compound & case & functional & remark & result \\
\hline
a free-standing (001) film of 6 cation layers cut from monoclinic (P21/c) Hf0.5Zr0.5O2 & Hf and Zr in alternate planes, 2×1 cell, bare, doped with 1 La for Hf and 1 F for O per 53 Å² cell, dopants in the second cation layer at the face with the lower vacuum level before doping & r2SCAN+rVV10 & not checked against measurements & energy of solution of La from hexagonal La₂O₃ and HF, releasing monoclinic HfO₂ and H₂O -0.890 eV per La; Δ(ΔE_vac) on doping (higher minus lower vacuum-level face of the undoped film) -0.58 eV \\
unsupported 6-cation-layer ZrO₂ (-111) slab cleaved from the monoclinic P21/c phase & bare, doped with 1 La for Zr and 1 F for O per 44 Å² cell, dopants in the outermost cation layer & PBEsol on r2SCAN+rVV10 geometries & not checked against measurements & energy of solution of La from hexagonal La₂O₃ and HF, releasing monoclinic ZrO₂ and H₂O -2.188 eV per La; change in vacuum-level offset upon doping (face nearer the dopants minus far face) -0.74 eV \\